Co3IrC in Pm-3m by LDA (remark: doubtful: the cell and its end members may not have kept one structure) → ΔH_mix relative to Co4C (Pm-3m) and Ir4C (Pm-3m) -53.13 meV/atom